Calculated properties

Ca3Au2Al3 (space group No. 62) by r²SCAN => mean Bader charge (Ca) 1.36 e, mean Bader charge (Au) -2.79 e, mean Bader charge (Al) 0.49 e